DFT results

When cubic perovskite lanthanum gallate is calculated with r2SCAN, the shear modulus is 116 GPa and the Young's modulus is 291 GPa.

When YSc2Al9 [P4/mmm] (element: H) is calculated with r2SCAN, the mean binding energy of H in the voids is -0.07 eV, the swelling on filling with H is 23.3 % and the H atoms taken up per formula unit is 8.

When TlEr2W2O8(AsO4) [C2/c] is calculated with PBE0, the volume is 19.4 Å³ per atom.

We ran r2SCAN on ScGeO [P4/nmm] and found that its calculated band gap is 0.00 eV.

We ran Boltzmann equation in PET-MAD, on a structure that the potential relaxed and DFT didn't on MgGa2ZrN4 [P3m1] (temperature: 300) and found that its mean lattice thermal conductivity at 300 K by the Boltzmann equation in a learned potential is 31.80 W/(m K), its lattice thermal conductivity in its best direction at 300 K by the Boltzmann equation in a learned potential is 38.12 W/(m K), its lattice thermal conductivity in its worst direction at 300 K by the Boltzmann equation in a learned potential is 19.17 W/(m K), its ratio of the best direction's lattice thermal conductivity to the worst's at 300 K by the Boltzmann equation in a learned potential is 1.99, its mean lattice thermal conductivity with one isotope of each element at 300 K by the Boltzmann equation in a learned potential is 33.35 W/(m K) and its mean width of the phonons, as a share of their frequency, at 300 K by the Boltzmann equation in a learned potential is 0.86 %.

When LaIrSb3 [Pbcm] is calculated with r2SCAN, the shear modulus is 42 GPa and the Young's modulus is 108 GPa.

When cadmium orthotellurate [R-3] is calculated with HSE06, the formation energy is -1.15 eV per atom.

When LiAu4 [I4/m] is calculated with r2SCAN, the resistivity at 300 K of a square wire 8 nm wide in r2SCAN is 22.4 μΩ cm.